Simulation summary

Q: What does PBEsol ΔSCF on r2SCAN+rVV10 geometries give for an O atom (in C4H10AlO4; bonded to C and Al; accepting an H bond from O) of the adsorbed product of the step O-AlMe(OiPr)* + O3 → O-Al(OiPr)(OOOMe)* (earlier: AlMe2(OiPr) monomer binds at O-H and loses Me as CH4) on (101) surface of α-cristobalite SiO2 with a single-silanol density of 4.9 nm⁻² (surface coverage 0.61 nm⁻²) (remark: not checked against measurements; the product may have lower forms)?
A: The ΔBE(O 1s) vs. O bonded to C and Al in AlMe2(OiPr)(g) is 0.29 eV.

Task: estimate the HSE06-D3(BJ)//r2SCAN+rVV10 with a ωB97M-V cluster correction result for the reaction SiH4 → SiH3* + H* on Ge(100)-2×1:H, with a single H on every dimer atom (1.28 nm² surface unit cell) (remark: r2SCAN+rVV10 missed its lab check on barriers).
Answer: transition-state energy referenced to the reactants at infinite separation 1.78 eV

Q: What does optB88-vdW//rev-vdW-DF2 give for SiCl3OCH(CH3)2 on the mixed silicon/titanium-terminated Ti5Si3 (0001) surface (remark: the same calculation in rev-vdW-DF2 missed its lab check on binding energies; the program warned about an electronic state; some starts fell apart, so it may be short-lived)?
A: The G_ads (harmonic), 10 Pa, 200 °C is -1.23 eV, the G_ads (harmonic), 10 Pa, 300 °C is -0.95 eV and the G_ads (harmonic), 10 Pa, 400 °C is -0.67 eV.

Task: estimate the HSE06 ΔSCF result for an O atom (bonded to 3 Hf at 1.95 to 2.24 Å; 5.6 Å into the amorphous HfO2 from the interface) in a stack of amorphous HfO2 on amorphous InGaZn4O7 (remark: atoms' shifts narrowly missed their lab check; one small model of the interface; includes this model's interface dipole).
Answer: O 1s binding energy shift relative to the average inside the amorphous InGaZn4O7 -0.23 eV

Q: What does r²SCAN give for LaRu2Si2 (I4/mmm) (r2SCAN structure)?
A: The ballistic conductance per unit area across the (001) plane is 0.611 ×10¹⁵ S/m², the ballistic conductance per unit area across the (100) plane is 0.347 ×10¹⁵ S/m², the ballistic conductance per unit area across the (110) plane is 0.365 ×10¹⁵ S/m², the ballistic conductance per unit area across the (101) plane is 0.401 ×10¹⁵ S/m² and the ballistic conductance per unit area across the (111) plane is 0.370 ×10¹⁵ S/m².

Q: What does r²SCAN give for an O atom (bonded to 3 In and 1 Zn; 3.08 Å from the defect) at interstitial H (charge +1; as a hydroxyl; nearest metals Ga at 2.4 Å, In at 2.6 Å, Zn at 2.6 Å, Ga at 2.8 Å and In at 3.1 Å) in In-Ga-Zn oxide (amorphous, 3:2:1 metal atomic ratio) (remark: not checked against measurements; a learned potential made the glass; without the cell's charged background, about 0.2 eV higher per unit of positive charge; with the core hole its sign may differ)?
A: The initial-state O 1s core-level shift (CLS) from the mean O binding energy in the defect-free film is 0.52 eV and the change in the atom's initial-state O 1s binding energy on introducing the defect is 0.06 eV.

Q: What does optB88-vdW//rev-vdW-DF2 give for the reaction Mo((CH3)3CN)2N* → Mo((CH3)3CN)N* + (CH3)3CN* on Mo/N-terminated β-Mo2N(001) (remark: this method puts whole depositions too far uphill; the program warned about an electronic state)?
A: The energy change of the surface reaction, each species adsorbed on its own is 0.20 eV.

Q: What does HSE06 give for an O vacancy near the interface of amorphous HfO2 on amorphous InGa3Zn2O8 (0.1 Å into the amorphous HfO2 from interface 2, at a site bonded to 2 Hf + 1 In + 1 Zn) (remark: one site in one model; this method missed its lab check)?
A: The isotropic 115In hyperfine parameter at the most spin-polarized atom in charge state +1 is 5692.2 MHz.